Computed values

| Crystal | Space group | Case | Method | Surface energy γ [J/m²] |
|---|---|---|---|---|
| W2Si | I4/mcm | (111) surface | r2SCAN+rVV10 | 3.11 |
| C15 HfMo₂(110) surface | - | - | r2SCAN | 2.94 |
| Sn₃O₄(100) surface | P2₁/c, monoclinic | - | r2SCAN | 0.08 |
| Sr(N₃)₂(001) surface | Fddd, orthorhombic | - | r2SCAN | 0.36 |